Crystal  Symmetry  Theory  Result
trigonal KYVCl6  P-31c, no. 163  hybrid DFT (HSE06)  calculated least direct gap 4.30 eV
RaSr2Se3  P-3m1  hybrid DFT (HSE06)  calculated least direct gap 3.37 eV; calculated band gap with spin-orbit coupling 2.79 eV; calculated least direct gap with spin-orbit coupling 3.19 eV
tetragonal Ac2ONI  I-4m2, no. 119  hybrid DFT (HSE06)  calculated least direct gap 2.50 eV; calculated band gap with spin-orbit coupling 2.01 eV; calculated least direct gap with spin-orbit coupling 2.38 eV
Sr(BrO3)2·H2O  C2/c  hybrid DFT (HSE06)  calculated least direct gap 6.00 eV; calculated band gap with spin-orbit coupling 5.92 eV
tetragonal NaLi2VSe4  I-42m, no. 121  hybrid DFT (HSE06)  calculated least direct gap 2.18 eV; calculated band gap with spin-orbit coupling 1.89 eV
CsIn2TiCl6  C2/m  hybrid DFT (HSE06)  calculated least direct gap 2.67 eV
tetragonal BaAu2F8  I422, no. 97  hybrid DFT (HSE06)  calculated least direct gap 4.59 eV; calculated band gap with spin-orbit coupling 4.45 eV; calculated least direct gap with spin-orbit coupling 4.49 eV
tetragonal InAlTe2  I-42d, no. 122  hybrid DFT (HSE06)  calculated least direct gap 1.94 eV; calculated band gap with spin-orbit coupling 1.54 eV; calculated least direct gap with spin-orbit coupling 1.83 eV
monoclinic TcBr2  C2/m, no. 12  r2SCAN+rVV10  calculated least direct gap 0.94 eV
CsTiI3  C2/c  hybrid DFT (HSE06)  calculated least direct gap 2.58 eV; calculated band gap with spin-orbit coupling 2.48 eV
C12H8B2Br2O2  P21/c  r2SCAN+rVV10  calculated least direct gap 3.22 eV
orthorhombic ScCmO3  Pnma, no. 62  hybrid DFT (HSE06)  calculated least direct gap 5.80 eV; calculated band gap with spin-orbit coupling 5.20 eV